We ran r2SCAN + SOC on Rb3Ca2Br6F in I4/mmm and found that its valence spin splitting is 0.00 meV, its valence spin splitting coefficient α is 0.00 eV Å, its conduction spin splitting is 0.00 meV and its conduction spin splitting coefficient α is 0.00 eV Å.
When Tl2AgCuBr5 in Cmc2_1 is calculated with r2SCAN+U+rVV10, the electrons per atom (filled shells, Tl 6s) is 1.9, the band centre from the Fermi level (filled shells, Tl 6s) is -3.84 eV, the electrons per atom (filled shells, Tl 6p) is 0.9, the electrons per atom (filled shells, Ag 4d) is 9.8, the band centre from the Fermi level (filled shells, Ag 4d) is -2.58 eV and the electrons per atom (filled shells, Cu 3d) is 9.7.